non-crystalline Si3N4 with 4.3 surface NH2 and 4.3 surface NH per square nanometer, reaction B2H6 → B2H6* (in which its B-H bond parts), in-plane cell area 1.16 nm², pressure of the gas 10 Pa by transition-state theory on r2SCAN+rVV10 (remark: this method missed its lab check on sticking probabilities; its edge-sharing tetrahedra may be unusually reactive; one patch of a glass that a learned potential made; the slab has a lower form) -> Arrhenius activation energy of the reaction from the adsorbed state (250 °C) 0.10 eV, log10 of the prefactor of the reaction from the adsorbed state in s⁻¹ (250 °C) 11.6, log10 of the rate constant of the reaction from the adsorbed state in s⁻¹ (250 °C) 10.6, log10 of the forward rate per site in s⁻¹, ignoring the reverse reaction (250 °C) 3.2
methylated amorphous SiO2 with 2.8 × 10¹⁴ Si-CH3/cm² and 1.4 × 10¹⁴ OH/cm² (SiOCH model), reaction [C4H11NSi]H* + RuO4 → [C4H11NSi]ORuO2(OH)* at a full inhibitor layer of bis(dimethylamino)dimethylsilane (bound by SiMe2(NMe2)2 + H* → SiC4H12N* + C2H7N; 0.7 per nm²), in-plane cell area 1.45 nm², pressure of the gas 10 Pa by transition-state theory on r2SCAN+rVV10 (remark: not checked against measurements; one patch of a glass that a learned potential made; the slab may have a lower form; with estimated vibrations) -> Arrhenius activation energy of the reaction from the adsorbed state (250 °C) 0.25 eV, log10 of the prefactor of the reaction from the adsorbed state in s⁻¹ (250 °C) 12.5, log10 of the rate constant of the reaction from the adsorbed state in s⁻¹ (250 °C) 10.1, log10 of the reverse rate constant in s⁻¹ (250 °C) 2.8, log10 of the forward rate per site in s⁻¹, ignoring the reverse reaction (250 °C) 3.2
pristine W(110), reaction [CH3S]* + HfCl4 → Cl* + [CH3S]HfCl3 at a full inhibitor layer of methanethiol (bound by MeSH → CH3S* + ½ H2; 8.1 per nm²), less one molecule per cell,, in-plane cell area 1.48 nm², pressure of the gas 10 Pa by transition-state theory on rev-vdW-DF2//r2SCAN+rVV10 (remark: not checked against measurements; a lower path may exist; the reference layer relaxed to a lower form; with estimated vibrations) -> Arrhenius activation energy of the reaction from the adsorbed state (250 °C) 1.28 eV, log10 of the rate constant of the reaction from the adsorbed state in s⁻¹ (250 °C) -1.1, log10 of the reaction probability per collision (250 °C) -15.2